Computed values

Within optPBE-vdW, monoclinic Al₃N₂As (space group Cm, No. 8) (remark: doubtful: it includes the strain energy of another functional's geometry) is found to have an enthalpy of formation of -0.81 eV atom⁻¹. tetragonal ordered Mg₀.₄Cd₀.₂Zn₀.₄S (space group I4̄m2, No. 119) (-1.5% biaxial strain in the (001) plane) was studied in LDA, where its strain-induced change in total energy equals 1.974 meV/atom and its mean in-plane stress σ_∥ (positive = tensile) equals -1.011 GPa. tetragonal TiRh₂Ge₂ (space group I4/mmm, No. 139) (+1% biaxial strain in the (001) plane) was studied in PBEsol, where its V/N equals 15.8 Å³/atom. orthorhombic Ir₅RhCo₄ (space group Amm2, No. 38) was studied in PET-OMat-S (machine-learned potential), where its enthalpy of formation equals 0.03 eV atom⁻¹. NbNi3 (space group Pmmn) was studied in HSE06, where its near-Fermi-level density of states (DOS, window half-width ≈ 0.2 eV) equals 0.399 states/eV per atom. Within PET-OMAD-S (machine-learned potential), ZrTe (space group P-6m2) is found to have an isotropic shear modulus μ (Hill approximation) of 64.27 GPa, a VRH Young's modulus of 158.7 GPa, an elastic stiffness constant C11 of 144.3 GPa, an elastic stiffness constant C12 of 52.17 GPa, an elastic stiffness constant C13 of 81.11 GPa and an elastic stiffness constant C33 of 210.5 GPa. orthorhombic ordered Mg₀.₂₅Cd₀.₂₅Zn₀.₅S (space group Amm2, No. 38) was studied in PBEsol (remark: doubtful), where its κ_l,avg (300 K) equals 6.330 W/(m·K) and its Tr(κ_L)/3 at 300 K with zero isotopic mass variance equals 6.483 W/(m·K). rhombohedral Ca₂Rh₃Cu (space group R3̄m, No. 166) was studied in MGGAC, where its near-Fermi-level density of states (DOS, window half-width ≈ 0.2 eV) equals 0.843 states/eV per atom.